Computed values

When the (0001) surface of Co (space group P6/mmm) (3.2 Å film) is calculated with MEAM (force field), the surface energy per unit area is 1.8 J m⁻². In the lab, Co (phase not stated) shows a mean surface energy of 2.282 J/m² (high temperature, printed temperature unit doubtful).
When an Al-on-Pt substitution (Al$_{\mathrm{Pt}}$) in TaPt$_2$ (space group I4/mmm, No. 139) (1/18 substitution) is calculated with PET-OMat-S (machine-learned potential), the substitutional energy is 0.3 eV.
We ran DFT-PBEsol on a (0001) slab of Fe$_2$Ni$_7$ (space group P$\bar{3}$1m, No. 162) (film thickness 6.0 Å) and found that its magnetization M is 1.1 μB per atom.
We ran DFT-PBEsol on a (001) film of Au$_6$Ag$_5$In (~12 Å thick ({110} of the parent tetragonal lattice)) and found that its vacuum work function is 4.7 eV.
When a (100) slab of Mn$_2$Fe$_3$Ni$_2$ (space group C2/m, No. 12) (film thickness 4.9 Å) is calculated with DFT-r2SCAN (remark: not the ground state), the electronic DOS in a window of about ±0.2 eV centered on the Fermi energy is 1.031 states/eV per atom, the spin polarization around the Fermi energy is -52.10 % and the highest spin moment of any atom is 3.283 Bohr magnetons.
We ran DFT (LDA) on a neutral Bi-site vacancy (V$_{\mathrm{Bi}}$) in Pt$_2$BiSe$_3$ (space group R$\bar{3}$m, No. 166) (pure-element reservoirs, 48-atom supercell) (remark: doubtful: it includes the strain energy of another functional's geometry) and found that its formation energy E$_f$ is 0.5 eV.
When RuPtAgAl$_6$ (space group P4mm, No. 99) is calculated with DFT-PBEsol, the V/N is 18 Å³/atom.
We ran DFT-PBEsol on a neutral S-on-Se antisite (site 3 of 3) in Zn2SSe (space group Pm) (24-atom cell, from the pure elements) and found that its formation energy E$_f$ is -0.3 eV.
We ran DFT-PBEsol on a Bi-on-Mg substitution (Bi$_{\mathrm{Mg}}$) in MgTiF$_6$ (space group Fm$\bar{3}$m, No. 225) (1/4 substitution) and found that its theoretical largest energy gap near the Fermi level is 3.909 eV and its theoretical highest occupied to lowest unoccupied eigenvalue gap is 0.000 eV.
We ran DFT-PBEsol on a neutral Ir-site vacancy (v$_{\mathrm{Ir}}$) in VIrCoGa (space group F$\bar{4}$3m, No. 216) (pure-element reservoirs, 32-atom supercell) and found that its formation energy E$_f$ is 1.6 eV.
We ran DFT-r2SCAN on a neutral Pd-on-Ca antisite defect (Pd$_{\mathrm{Ca}}$) in Ca$_2$Pd$_4$InSb$_3$ (space group P$\bar{4}$m2, No. 115) (pure-element reservoirs, 30-atom supercell) and found that its formation energy E$_f$ is 3.1 eV.
We ran PBEsol+DMFT on an Al-on-Co substitution (Al$_{\mathrm{Co}}$) in Zr$_4$CoP (space group P4/mcc, No. 124) (1/4 substitution) and found that its maximum long-time d-shell magnetic moment in the paramagnetic phase is 0.165 Bohr magnetons and its largest instantaneous d-shell magnetic moment is 1.467 Bohr magnetons.
We ran evGW0@r2SCAN on ordered W$_{0.5}$Mo$_{0.5}$S$_{1.5}$Te$_{0.5}$ (space group Pm, No. 6) and found that its theoretical lowest direct bandgap is 1.757 eV.
We ran DFT-HSE06 on MgZn$_2$S$_3$ (space group I$\bar{4}$m2, No. 119) and found that its theoretical largest energy gap near the Fermi level is 3.668 eV and its theoretical highest occupied to lowest unoccupied eigenvalue gap is 3.668 eV.
When BaSrF2 (space group R-3m) is calculated with DFT-PBEsol, the electronic DOS in a window of about ±0.2 eV centered on the Fermi energy is 0.311 states/eV per atom, the ⟨v$_F$⟩ is 2.659 10⁵ m/s, the Voigt–Reuss–Hill shear modulus is 16.14 GPa, the Young's modulus E in the Hill approximation is 42.34 GPa, the c$_{11}$ is 60.75 GPa and the c$_{12}$ is 27.92 GPa.
We ran DFT-r2SCAN on a (11-20) film of ordered Ga$_{0.75}$Al$_{0.25}$P$_{0.25}$Sb$_{0.75}$ (approximately 8 Å thick, indexed in the ordered unit cell, with As on the outermost Sb sites) and found that its theoretical bandgap is 1.4 eV.
When the (100) surface of Pb4SnSSe4 (space group I4/m) (19.1 Å film) is calculated with N12-SX, the E$_{vac}$ − E$_{VBM}$ is 4.5 eV.
We ran PET-OMat-S (machine-learned potential) on NaRhSe$_2$ (space group R3m, No. 160) and found that its c$_{44}$ is 12.81 GPa and its Poisson's ratio ν$_H$ in the Hill approximation is 0.335.
When an Al-on-Zn substitution (Al$_{\mathrm{Zn}}$) in RuZn$_4$ (space group I4/m, No. 87) (1/20 substitution) is calculated with DFT-PBEsol, the substitutional energy is -0.7 eV.
We ran DFT-r2SCAN on a (100) slab of ordered Sr$_{0.5}$Ca$_{0.5}$TiO$_3$ (space group I$\bar{4}$2m, No. 121) (film thickness 8.1 Å) and found that its surface energy per unit area is 1.2 J m⁻².
When ordered ScTiSi$_{0.25}$Ge$_{0.75}$ (space group I4mm, No. 107) is calculated with PET-OMAD-S (machine-learned potential), the V/N is 18 Å³/atom.
We ran SOGGA on a neutral Pd-on-Hf antisite defect (Pd$_{\mathrm{Hf}}$) in HfPd$_6$In (space group P4/mmm, No. 123) (32-atom supercell) and found that its electronic DOS in a window of about ±0.4 eV centered on the Fermi energy is 0.711 states/eV per atom.
When the (100) surface of CsAlTe2 (space group I4/mcm) (9.0 Å film) is calculated with DFT-HSE06, the electron affinity (EA) is 2.6 eV.
We ran DFT-r2SCAN on ordered Sr$_{0.5}$Ca$_{0.5}$CuP (space group P$\bar{3}$m1, No. 164) and found that its unit cell dimension a is 4.058 Å, its length of lattice vector c is 8.193 Å, its ρ is 4.502 g/cm3, its avg. NN distance r$_{NN}$ is 2.597 Å and its shortest interatomic distance d$_{min}$ is 2.343 Å.